{"formula": "fourth transition state in the aqueous oxidation of the Al-P bond of AlCl2(H2O)-PH2 (a cluster model of AlP) by H2O2", "case": "3 further explicit waters, etchant at 1 mol/L, multistep oxidation; at this point: P-O forms, Al-P breaks, O-O breaks and 2 H transfers", "xc": "B3LYP-D4/C-PCM", "Al–P distance to the leaving group [Å]": 2.819, "imaginary-mode frequency νi (magnitude) [1/cm]": 537}